With HISS, we obtain for V_O near the a-HfO2/a-Al2O3 interface (1.7 Å into the amorphous HfO2 from interface 2, at a site bonded to 1 Al + 2 Hf) (remark: one site in one model; the glass itself may hold the carrier; includes a wider rearrangement of the stack; the carrier is trapped on other atoms nearby; not converged with the cell's size; the same calculation in HSE06 missed its lab check) a +1/0 trap level above the valence band edge of amorphous HfO2 of 5.58 eV.